Simulation summary

We ran DFT-PBEsol on the neutral $\mathrm{V_{O}}$ defect (next to 1 Al and 1 Ti) in trigonal Sr$_3$Ti$_2$AlO$_9$ in P$\bar{3}$m1, trigonal (relative to the pure elements, supercell of 45 atoms) and found that its formation energy is 0.1 eV.
When a neutral Ag vacancy (site 3 of 3) in La4PdAg3 in Pmm2 (32-atom cell, from the pure elements) is calculated with PET-MAD-S 1.6 (machine-learned potential), the formation energy is 1.1 eV.